- β-Ga2O3 (C2/m), Ti on Ga's site next to a vacancy of Ga, charge 0, spin 1, on the Ga site with 4 O at a mean 1.84 Å and the Ga site with 4 O at a mean 1.84 Å, about C2h symmetry, nucleus: Ga with 4 O at 1.83 to 1.86 Å, 4.28 Å from the atom with the most spin, mean of 2 alike: HSE06 (remark: the isotropic part lacks core polarization) principal ⁶⁹Ga hyperfine value (smallest in size) -1.71 MHz, principal ⁶⁹Ga hyperfine value (middle in size) -2.11 MHz, principal ⁶⁹Ga hyperfine value (largest in size) -2.22 MHz
- α-GaN, As atom occupying a Ga lattice site (As(Ga)), charge +1, spin 1/2, about C3v symmetry, nucleus: Ga with 4 N at 1.93 to 2.01 Å, 3.86 Å from the atom with the most spin, mean of 6 alike: HSE06 (remark: this charge is never the stable one; the isotropic part lacks core polarization) principal ⁶⁹Ga hyperfine value (smallest in size) -10.3 MHz, principal ⁶⁹Ga hyperfine value (middle in size) -11.3 MHz, principal ⁶⁹Ga hyperfine value (largest in size) -11.7 MHz
- Ga1 In1 O4 Zn1 (P2/m), Ir atom occupying a Ga lattice site (Ir(Ga)), Ga and Zn ordered in rows, charge +3, spin 1/2, about Cs symmetry, nucleus: Ga with 4 O at 1.85 to 1.94 Å, 3.24 Å from the atom with the most spin: HSE06 (remark: the isotropic part lacks core polarization) principal ⁶⁹Ga hyperfine value (smallest in size) -2.63 MHz, principal ⁶⁹Ga hyperfine value (middle in size) -3.39 MHz, principal ⁶⁹Ga hyperfine value (largest in size) -3.62 MHz